Computed values

crystal & space group & case & functional & result \\
\hline
lithium neptunium selenide (Li₃NpSe₄) & #69 & - & HSE & net magnetic moment 0.25 μB/atom \\
Co3GeTe2 & P63/mmc & - & rev-vdW-DF2 & net magnetic moment 0.18 μB/atom \\
intermetallic Ir₆NiRu & #65 & biaxial ε∥ = +1.2%, (001) plane & GGA-PBEsol & volume 13.8 Å³/atom \\
CdSiO₃ & #14 & +2% strain along [010], no Poisson relaxation & r²SCAN & lowest optical phonon at the zone centre (negative if imaginary) 36.76 cm⁻¹ \\